Simulation summary

Ga5PtRh4 [P4/mmm]; r2SCAN meta-GGA; length of lattice vector a 2.924 angstrom; c-axis length 16.16 angstrom
FrAsSe3 [P2_1], neutral francium vacancy (VFr), 30-atom cell; r2SCAN meta-GGA; avg. 1NN radial relaxation around the defect (+ outward, − inward) 0.000 angstrom; largest host-atom relaxation distance 0.219 angstrom